First-principles data

According to transition-state theory on optB88-vdW//r²SCAN+rVV10 (no better than guessing on published processes), the initial uptake of MoO2Cl2 with no inhibitor on clean Pt(111) compared with amorphous HfO$_{2}$ with an OH density of 6.7 nm⁻² (p$_{precursor}$ = 10 Pa) (remark: r2SCAN+rVV10 missed its lab check on sticking probabilities; first steps on ideal surfaces, not a film's selectivity; one patch of a glass that a learned potential made; the limits are for a further step that takes 1 s or no time; this approach missed its lab check on selectivity; uptake on Pt(111) is rough) has a lower bound on log10(r$_{uptake}$ on Pt(111) / r$_{uptake}$ on HfO$_{2}$) at 250 °C of -5.6, a lower bound on log10(r$_{uptake}$ on Pt(111) / r$_{uptake}$ on HfO$_{2}$) at 400 °C of -8.1, a lower bound on log10(r$_{uptake}$ on Pt(111) / r$_{uptake}$ on HfO$_{2}$) at 550 °C of -9.7, an upper bound on log10 of the uptake-rate ratio, Pt(111) to HfO$_{2}$, at 250 °C of 0.0, an upper bound on log10 of the uptake-rate ratio, Pt(111) to HfO$_{2}$, at 400 °C of 0.0 and an upper bound on log10 of the uptake-rate ratio, Pt(111) to HfO$_{2}$, at 550 °C of 0.1.